Formula, System, Functional, Result
the first intermediate in the aqueous cleavage of the Si-Ge bond of Si(OH)3-Ge(SiH3)3 (a cluster model of SiGe) by HF, "3 further explicit waters, etchant at 1 mol/L, associative path; at this point: adduct", B3LYP-D4/C-PCM, Si–Ge distance to the leaving group 2.410 angstrom; new Si–F bond length 1.753 angstrom; angle between the newly bound group and the leaving group at the reaction center 89 °
TS-1 of the aqueous oxidation of the Si–Ge bond of SiH(GeH3)(OH)–GeH3 (cluster representing SiGe) by H2SO5, "3 further explicit waters, etchant at 1 mol/L, its parts already together, multistep oxidation; at this point: Si-O forms and H transfer", B3LYP-D4/C-PCM, "Si–Ge distance to the leaving group 2.397 angstrom; modulus of the imaginary frequency ωi 34 cm^-1; r(Si–O, forming) 3.410 angstrom; ∠(forming bond, bond to LG) 80 °"
transition state in the aqueous oxidation of the Si-Ge bond of SiH(GeH3)(OH)-GeH3 (a cluster model of SiGe) by ClO⁻, "3 further explicit waters, etchant at 1 mol/L, one-step oxidation; at this point: Si-O forms, Ge-O forms, Si-Ge breaks and O-Cl breaks", B3LYP-D4/C-PCM, "Si–Ge distance to the leaving group 2.399 angstrom; modulus of the imaginary frequency ωi 99 cm^-1; r(Si–O, forming) 2.348 angstrom; ∠(forming bond, bond to LG) 80 °"
the second transition state in the aqueous oxidation of the Si-Ge bond of Si(OH)3-GeH3 (a cluster model of SiGe) by peracetic acid with HF, "3 further explicit waters, etchant at 1 mol/L, its parts already together, multistep oxidation; at this point: Ge-O forms, Si-Ge breaks and O-O breaks", B3LYP-D4/C-PCM, Si–Ge distance to the leaving group 2.485 angstrom; modulus of the imaginary frequency ωi 434 cm^-1